First-principles data

compound, case, functional, remark, result
"a-HfO2 carrying 6.7 OH nm⁻², 3.3 nm⁻² of which were then replaced by Cl", "recoil ejection of Hf from the surface, kick along the outward normal to the Hf atom, which has 5 Hf-O and 2 Hf-Cl bonds to the surface and lies 3.39 Å below the highest atom, 1.19 nm² cell at 0 K, one trajectory after a recoil of 15.57 eV", r2SCAN molecular dynamics, "may be off, as the trajectory didn't conserve energy well; a learned potential made the glass", potential energy change at 494.31 fs 10.38 eV; potential energy change at 556.88 fs 11.43 eV
dimerized Si(100) (2×1) with a single F chemisorbed on every dimer atom, "one impact of a neutral 5 eV Cl atom, incident along the normal, aimed at a point 0.1 Å from the highest Si atom, on a line that passes 0.59 Å from F 1.5 Å above the top and 0.10 Å from Si at the top, slab at 0 K, depths below the host's highest atom, negative above it", r2SCAN molecular dynamics, "one trajectory, not a mean", potential energy change at 90.1 fs 0.78 eV; potential energy change at 118 fs 0.68 eV; potential energy change at 197.8 fs 2.40 eV; potential energy change at 239.4 fs 0.94 eV; potential energy change at 279.4 fs 0.40 eV; potential energy change at 360.5 fs 0.93 eV
(111)-oriented aluminum with 10.9 × 10¹⁴ hydrogen atoms/cm² added to its bare surface, "recoil ejection of AlH from the surface, kick along the outward normal to the group AlH as a whole, which has 3 Al-Al and 3 Al-H bonds to the surface and whose Al lies 1.58 Å below the highest atom, 0.83 nm² cell at 0 K, one trajectory after a recoil of 4.123 eV", r2SCAN molecular dynamics, the fragment may still share charge with the slab where its flight was stopped, potential energy change at 9.92 fs 0.40 eV; potential energy change at 21.53 fs 1.33 eV; potential energy change at 36.63 fs 2.09 eV; potential energy change at 52.77 fs 2.59 eV; potential energy change at 69.83 fs 2.96 eV; potential energy change at 94.53 fs 3.01 eV
bare TiN(100), "one impact of a neutral 50 eV Ar atom, incident at 30° from the normal, on a line that passes 0.06 Å from N at the top and 1.98 Å from Ti 0.2 Å below the top, slab at 0 K, depths below the host's highest atom, negative above it", r2SCAN molecular dynamics, "one trajectory, not a mean", potential energy change at 0.8 fs -0.03 eV; potential energy change at 5 fs -0.04 eV; potential energy change at 9.2 fs -0.01 eV; potential energy change at 13.4 fs 0.45 eV; potential energy change at 17.6 fs 3.29 eV; potential energy change at 22.1 fs 11.88 eV